First-principles data

Q: What does r²SCAN+rVV10 give for the CdBeS2(100) surface (space group Pna21)?
A: The ionization potential is 6.45 eV.

Q: What does a learned potential, on slabs that it relaxed and DFT didn't give for Y2Ni2O7 (space group Fd-3m)?
A: The mean surface energy of the equilibrium shape, from slabs that a learned potential relaxed and DFT didn't is 1.60 J/m², the share of the equilibrium shape on its main form of face, from slabs that a learned potential relaxed and DFT didn't is 41 %, the flatness of the equilibrium shape, from slabs that a learned potential relaxed and DFT didn't is 1, the elongation of the equilibrium shape, from slabs that a learned potential relaxed and DFT didn't is 1 and the sphericity of the equilibrium shape, from slabs that a learned potential relaxed and DFT didn't is 0.95.

Task: estimate the r²SCAN+U result for Y11W12SbO48 (space group Cm).
Answer: formation energy -2.81 eV per atom

Q: What does r²SCAN give for the (20-3) surface of LaNi3Ge3 (space group C2/m) (no spin)?
A: The surface energy is 1.11 J/m².

Q: What does r²SCAN give for Ca2PaN3 (space group Cmcm)?
A: The volume is 16.9 Å³ per atom.

Q: What does r²SCAN give for Mg11Fe4O15 (space group Immm)?
A: The volume is 9.5 Å³ per atom.

Task: estimate the r²SCAN+rVV10 result for HgZn2BeTe4 (space group P-42m).
Answer: formation energy -0.40 eV per atom

Task: estimate the r²SCAN+rVV10 result for K3Ba2La3Pt4Zn4C12 (space group P3m1).
Answer: net magnetic moment 0.00 μB per atom

Task: estimate the r²SCAN result for Mn2FeAlC (space group P4/mmm).
Answer: net magnetic moment 0.00 μB per atom

Task: estimate the r²SCAN result for Ti9Mo6N14 (space group P63/mcm).
Answer: volume 10.0 Å³ per atom

Q: What does r²SCAN give for RbF·H2O (space group C2/m)?
A: The shear modulus is 8 GPa and the Young's modulus is 21 GPa.

Task: estimate the r²SCAN+U result for Na2Ni3O7 (space group P-1).
Answer: formation energy -1.08 eV per atom

Task: estimate the r²SCAN result for the AgCu3I4(331) surface (space group P-43m).
Answer: surface energy 0.13 J/m²

Q: What does r²SCAN+D4 give for Pt2Te3 (space group R-3m)?
A: The formation energy is -0.42 eV per atom.

Q: What does r²SCAN give for GdAg18Rh5F36 (space group P-1) (remark: the magnetic order is undecided)?
A: The net magnetic moment is 0.12 μB per atom.

Q: What does r²SCAN give for the BaSrCaH4Cl2(001) surface (space group P4/nmm)?
A: The surface energy is 0.19 J/m².

Q: What does r²SCAN give for the (116) surface of BaSr2AgCdS3F3 (space group P-4m2)?
A: The ionization potential is 4.34 eV.

Task: estimate the r²SCAN result for the SmOs2Si2(001) surface (space group I4/mmm).
Answer: work function 2.33 eV

Task: estimate the r²SCAN result for the MgPt3(110) surface (space group Pm-3m).
Answer: work function 4.73 eV

Task: estimate the r²SCAN result for LaRuGe (space group P21/c).
Answer: formation energy -0.67 eV per atom

Q: What does optB86b-vdW give for TaTe2 (space group R-3c)?
A: The net magnetic moment is 0.00 μB per atom.

Task: estimate the DD-r²SCANH with spin-orbit coupling result for Ruddlesden–Popper Ba3Sn2O7.
Answer: excess of the least direct gap over the band gap by DD-r2SCANH 0.26 eV

Task: estimate the r²SCAN result for Mg4Al11O20 (space group R-3m).
Answer: volume 9.4 Å³ per atom

Task: estimate the r²SCAN result for the Li5Mg2Cd2ZnTe5Br5(010) surface (space group Pmn21).
Answer: surface energy 0.16 J/m²